Simulation summary

α-cristobalite SiO2(101) terminated by 4.9 non-geminal single silanol groups per nm², reaction O-Mo(NMe2)3* → O-Mo(NMe2)(NMeCH2)* + HNMe2 (hydrogen transfer between ligands; following O-H* + Mo(NMe2)4 → O-Mo(NMe2)3* + HNMe2; the grafted Mo is bonded to one O of the surface), 1.63 nm² cell / transition-state theory on HSE06-D3(BJ)//r2SCAN+rVV10 (remark: not checked against measurements; a spin crossing wasn't calculated) / log10 of the rate constant of crossing the barrier in s⁻¹ (100 °C): -8.8 / log10 of the rate constant of crossing the barrier in s⁻¹ (200 °C): -4.4 / log10 of the rate constant of crossing the barrier in s⁻¹ (300 °C): -1.5 / log10 of the rate constant of crossing the barrier in s⁻¹ (400 °C): 0.6
gas-phase dissociative electron attachment e⁻ + Sn(iPr)(NMe2) → Sn(NMe2)⁻ + iPr / B2GP-PLYP-D3(BJ)//ωB97X-D3(BJ) (remark: not checked against measurements) / thermochemical threshold energy at 0 K: 1.48 eV
an O vacancy with added H near the interface of amorphous HfO2 on amorphous InGa3Zn2O8, 2.0 Å into the amorphous HfO2 from interface 1 / DFT-HSE06 (remark: one site in one model; includes a wider rearrangement of the stack; a lower structure may be missing; the passivant doesn't stay bonded at the defect; not checked against measurements) / binding energy (positive if bound) relative to a free H atom (Fermi level at the VBM of amorphous InGa3Zn2O8): 6.37 eV / binding energy (positive if bound) relative to a free H atom (Fermi level at mid-gap of amorphous InGa3Zn2O8): 4.94 eV / binding energy (positive if bound) relative to a free H atom (Fermi level at the CBM of amorphous InGa3Zn2O8): 3.51 eV
3C-silicon carbide, C self-interstitial, in its lowest form at each charge / DFT-r2SCAN (remark: not checked against measurements) / transition level above valence band (+2/+1): 0.67 eV / pressure coefficient of the transition level's height above the valence band (+2/+1): 4 meV/GPa / pressure coefficient of the transition level's depth below the conduction band (+2/+1): -7 meV/GPa
β-Si3N4(0001) surface with 6.0 NH2 and 6.0 NH groups per nm², S atom (in CH3O3S, which has no bond to the surface; bonded to 3 O and C; accepting an H bond from N) of reacted MeSO3H (split into CH3O3S (with no bond to the surface) and H (on N)), coverage 0.67 per nm² / r2SCAN on r2SCAN+rVV10 geometries (remark: other products may be lower) / Bader charge of S (ground state): 3.25 e / Bader charge of S (with the core hole, counting its charge): 2.42 e / adsorbate's gain of Bader electrons with the core hole (which overstates the charge transfer): 0.09
MoO2Br2 on Si-precovered Mo(110) (10.7 Si/nm²), 1.12 nm² cell / rev-vdW-DF2 (remark: an adsorbed state may be short-lived) / longest Mo-O bond length within the adsorbate: 2.08 Å
MgO (magnesium oxide), Mg-site vacancy, charge +2, spin 2, about D4h symmetry, nucleus: Mg with 6 O at 2.00 to 2.25 Å, 2.25 Å from the atom with the most spin, mean of 4 alike / r2SCAN on HSE06 geometries (remark: HSE06, which gave the structure, may spread the hole too far; the isotropic part lacks core polarization) / isotropic ²⁵Mg hyperfine coupling a: 1.15 MHz / axial ²⁵Mg hyperfine coupling b (A∥ = a + 2b): -0.16 MHz
Cu (copper) (Fm-3m, #225), unsupported nanowire of diameter 1.15 nm with its axis along [110], made, 23 atoms per repeat / DFT-r2SCAN / mean change in bond length on relaxing from the ideal cut: -0.8 % / largest distance between nuclei across the wire: 10.8 Å